Simulation summary

Au₄In₃Ga₄ (Immm) by r2SCAN meta-GGA -> interband imaginary permittivity ε″ at 3 eV 10, interband imaginary permittivity ε″ at 5 eV 3.2
AgAu₂Sn₂ (Immm) by r2SCAN meta-GGA -> interband imaginary permittivity ε″ at 0.5 eV 78, interband imaginary permittivity ε″ at 0.75 eV 51, interband imaginary permittivity ε″ at 1 eV 50, interband imaginary permittivity ε″ at 1.25 eV 46, interband imaginary permittivity ε″ at 1.5 eV 27, interband imaginary permittivity ε″ at 2 eV 14
Mg₆ZnBi (Amm2) by r2SCAN meta-GGA -> interband imaginary permittivity ε″ at 3 eV 6.9, interband imaginary permittivity ε″ at 5 eV 1.5
YbHgPb (P6₃/mmc) by r2SCAN meta-GGA -> interband imaginary permittivity ε″ at 3 eV 13, interband imaginary permittivity ε″ at 5 eV 4.5
ThAg5 (F-43m) by r2SCAN meta-GGA -> interband imaginary permittivity ε″ at 0.5 eV 29, interband imaginary permittivity ε″ at 0.75 eV 50, interband imaginary permittivity ε″ at 1 eV 39, interband imaginary permittivity ε″ at 1.25 eV 36, interband imaginary permittivity ε″ at 1.5 eV 35, interband imaginary permittivity ε″ at 2 eV 16
VMnRu (I4mm) by r2SCAN meta-GGA -> interband imaginary permittivity ε″ at 3 eV 25, interband imaginary permittivity ε″ at 5 eV 12
CaNiPN (P4/nmm) by r2SCAN meta-GGA -> interband imaginary permittivity ε″ at 3 eV 6.7, interband imaginary permittivity ε″ at 5 eV 5.3
La₃Ag₉Au₂ (Immm) by r2SCAN meta-GGA -> interband imaginary permittivity ε″ at 3 eV 6.5, interband imaginary permittivity ε″ at 5 eV 7.0